Computed values

According to HSE06, orthorhombic intermetallic Pd2Pt3Ag4 [Fmm2, No. 42] has a density of states within about 0.4 eV of the Fermi energy of 0.411 states/eV per atom and an E_mix (ref. Pd5Ag4 and Pt5Ag4, both I4/mmm) of 11.90 meV per atom.
According to r²SCAN+rVV10, tetragonal GeNb4S4Si3 [I-42m, No. 121] has a density of states within about 0.4 eV of the Fermi energy of 0.431 states/eV per atom.
According to LDA+SOC, tetragonal GeMoSi3W [P4/mmm, No. 123] has a density of states within about 0.4 eV of the Fermi energy of 0.145 states/eV per atom.
According to vdW-DF2, Li2Zn3Al [R-3m] has a density of states within about 0.4 eV of the Fermi energy of 0.309 states/eV per atom.
At the r²SCAN+D3(BJ) level, trigonal S5Se5Sn2Ti3 [P3m1, No. 156] (under 2 GPa) shows a density of states within about 0.4 eV of the Fermi energy of 0.225 states/eV per atom.
According to PBEsol, orthorhombic silver nickel tin sulfide Ag2NiSnS4 [Fmm2, No. 42] has a density of states within about 0.4 eV of the Fermi energy of 0.625 states/eV per atom, a highest zone-center phonon frequency of the computed cell of 317.4 1/cm and a largest on-site spin moment of 0.394 μ_B.
At the optB88-vdW level, orthorhombic intermetallic TaNiCo2Cu2 [Imm2, No. 44] shows a density of states within about 0.4 eV of the Fermi energy of 0.956 states/eV per atom, an electron spin polarization in an energy window around EF of -28.68 %, a largest on-site spin moment of 0.736 μ_B and an E_mix (ref. TaNiCu4 and TaNiCo4, both F-43m) of 40.53 meV per atom.
According to HSE06, Sc2MnAgC [P4/mmm] (+1.5% uniaxial strain along [001]) has a density of states within about 0.4 eV of the Fermi energy of 0.431 states/eV per atom, a largest on-site spin moment of 3.668 μ_B, an E(ε) − E(0) of 2.112 meV per atom and a σ (uniaxial, tension positive) of 2.583 GPa.